Computed values

crystal & system & theory & remark & P–As stretching force constant for the 4 nearest As neighbors [eV/Å²] \\
\hline
zinc-blende indium arsenide & P substituting for In (P$_\text{In}$), defect charge of +2 & GGA-PBEsol & the host's gap nearly or wholly closes in this functional & 4.1 \\